Calculated properties

Compound; System; Functional; Remark; Bader atomic charge q(I) in the electronic ground state [e]
clean NiSi(010) (Pnma setting, b the shortest axis); I atom (bonded to Si) of intact adsorbed SiI4, coverage 0.89 per nm²; r²SCAN on r²SCAN+rVV10 geometries; "the thin slab distorts; the surface is metastable, as it has a lower form; partly dissociated, with a bond stretched by over 18%; at best metastable, as a reacted form is lower"; -0.45